At the DFT-r2SCAN level, Sc on Ga's site next to Si on Ga's site in wurtzite GaN in P63mc (charge +1, C1 symmetry, local vibrational mode: the highest of 7, mainly a stretch of N-Si) shows an isotope shift of the harmonic wavenumber (³⁰Si in place of ²⁸Si at the defect's Si) of -5.1 cm-1 and an isotope shift of the harmonic wavenumber (¹⁵N in place of ¹⁴N at an N 1.75 Å from the defect's Si) of -17.5 cm-1.